First-principles data

| Crystal | Symmetry | Functional | C44 [GPa] | νH | Vickers hardness HV from an empirical formula [GPa] | vL (polycrystal) [km s⁻¹] | Polycrystalline transverse sound velocity [km s⁻¹] | θD from the mean sound velocity [K] |
|---|---|---|---|---|---|---|---|---|
| trigonal In2PSb | #156 | PET-OMat-S+D3(BJ) (machine-learned potential) | 17.07 | 0.318 | 3.077 | 3.810 | 1.970 | 210.8 |